| Crystal | Symmetry | Theory | Remark | E_form [eV/atom] |
|---|---|---|---|---|
| trigonal CrV2MoN4 | P3m1, no. 156 | DFT-LDA | doubtful: it includes the strain energy of another functional's geometry | -1.27 |